DFT results

1. Sc4As3Te (Cmmm), Lu dopant on a Sc site (Lu_Sc) (next to 5 As and 1 Te), 1 in 16: HISS electronic DOS in a window of about ±0.4 eV centered on the Fermi energy 0.223 states/eV per atom